Simulation summary

- tetragonal Nd₂FeCoO₆ in #123, at p = 5 GPa: PET-OMat-S (machine-learned potential) average volume per atom 11.0 Å3/atom
- WOBr2I2 in P1: rev-vdW-DF2 average volume per atom 28.7 Å3/atom